| crystal | space group | method | V/N [Å3/atom] |
|---|---|---|---|
| CuAlB₄ | P6/mmm | r2SCAN | 8 |